{"formula": "bare TiN(100)", "case": "reaction [C4H9S]* + GaMe3 → Me* + [C4H9S]GaMe2 (GaMe3 = trimethylgallium) at a full inhibitor layer of butanethiol (bound by BuSH → C4H9S* + ½ H2; 5.6 per nm²), less one molecule per cell,, 1.78 nm² cell, gas at 10 Pa", "xc": "transition-state theory on r²SCAN+rVV10", "remark": "not checked against measurements; from a constrained structure, not a true saddle; in the adsorbed product the ligand only bridges to the surface; the products lie above the transition state; the reference layer relaxed to a lower form; the top may be a constrained point on the way into the layer; with estimated vibrations", "log k_b (base 10, backward reaction, s⁻¹) at 250 °C": 8.9}